Calculated properties

| Formula | Space group | System | Functional | Remark | Substitution energy E_sub [eV] |
|---|---|---|---|---|---|
| Fe2Al3Si | Fd-3m | Co substituting for Si, 1 in 4 | HSE | doubtful | -2.29 |
| tetragonal MoCuAl4 | P4/mmm, No. 123 | Co substituting for Cu (Co(Cu)), on 1 of 4 sublattice sites | WC | doubtful: it includes the strain energy of another functional's geometry | -0.17 |
| Co3ZnGa2 | P4/mmm | Fe substituting for Co (next to 8 Ga), 1 in 12 | r²SCAN | doubtful: it includes the strain energy of another functional's geometry | 0.75 |
| Cu2SnTe3 | Cm | Se substituting for Te (next to 3 Cu and 1 Sn), 1 in 15 | PET-OMat-S (machine-learned potential) | - | -0.20 |
| monoclinic Pb7S5Se2 | C2/m, No. 12 | Bi substituting for Pb (Bi(Pb)) (site 1 of 4), on 1 of 21 sublattice sites | SG4 | doubtful: it includes the strain energy of another functional's geometry | 0.76 |
| monoclinic Sr2SnF8 | C2/m, No. 12 | Nb substituting for Sn (Nb(Sn)), on 1 of 4 sublattice sites | r²SCAN | - | -2.59 |
| A15 Ti3Pd | - | Cu substituting for Pd (Cu(Pd)), on 1 of 8 sublattice sites | GGA-PBEsol | - | 1.19 |
| tetragonal Nb5Se4 | I4/m, No. 87 | Fe substituting for Nb (Fe(Nb)) (7-fold site), on 1 of 15 sublattice sites | r²SCAN | - | 1.11 |
| hexagonal ordered In0.5Ga0.5S0.5Te0.5 | P-6m2, No. 187 | P substituting for Te (P(Te)), on 1 of 8 sublattice sites | HSE06+D3(BJ) | - | 1.02 |
| tetragonal CuAl2Se4 | P-42m, No. 111 | Sb substituting for Se (Sb(Se)), on 1 of 16 sublattice sites | LDA | - | 1.35 |
| monoclinic Ge3AsP2 | C2/m, No. 12 | Al substituting for Ge (Al(Ge)) (next to 1 Ge and 3 P), on 1 of 18 sublattice sites | LDA | doubtful: it includes the strain energy of another functional's geometry | -0.53 |
| CaPdF4 | I4/mcm | Sr substituting for Ca, 1 in 4 | PET-OMat-S (machine-learned potential) | - | -0.12 |